Calculated properties

formula & system & theory & remark & result \\
\hline
a free-standing (101) film of 12 cation layers cut from monoclinic (P21/c) Hf0.5Zr0.5O2 & Hf and Zr in alternate planes, bare & r2SCAN+rVV10 & the same calculation in HSE06 missed its lab check; the k-mesh can miss a band edge & E_vac − E_VBM(bulk) averaged over both surfaces 6.20 eV \\
a free-standing (100) film of 6 cation layers cut from antipolar orthorhombic (Pbca) HfO2 & indexed on a 10.0 × 5.2 × 5.0 Å cell, bare & HSE06 on r2SCAN+rVV10 geometries & not checked against measurements; the k-mesh can miss a band edge & ionisation energy I (mean of top and bottom faces) 8.16 eV; average electron affinity (EA) of the top and bottom surfaces 2.77 eV; calculated energy gap (counting any surface states) 5.39 eV \\